Task: estimate the r²SCAN result for the (211) surface of Nb2Tc (space group I4/mmm).
Answer: surface energy σ 3.07 J/m2

Task: estimate the r²SCAN result for Ga3NiO3 (space group No. 164).
Answer: heat of formation -1.25 eV atom⁻¹

Task: estimate the r2SCAN+D4 result for GeSb4Te4 (space group No. 164).
Answer: ρ_calc 6.21 g/cm^3, E_hull (compound itself excluded from the hull) 29 meV/atom and total DOS at the Fermi energy 0.02 per eV per atom
Experimentally, GeSb4Te4 (trigonal) has a density of 6.507 g/cm³ (calculated from X-ray cell).

Task: estimate the r²SCAN result for RhCo3Si2 (space group No. 166) (remark: the magnetic order is undecided).
Answer: net magnetic moment μ 0.00 μB per atom